Within ωB97X-D3(BJ), the transition state for the abstraction channel leading to RuCl₃ + CH₃Cl in the gas-phase reaction of RuCl₄ with CH₃ (quartet path) is found to have an interatomic distance R(Ru-Cl) of the cleaving bond of 2.29 angstrom, a breaking-bond Ru-Cl MBO of 0.81, a C···Cl separation in the nascent bond of 2.30 angstrom and a Mayer bond order of the incipient C···Cl bond of 0.42.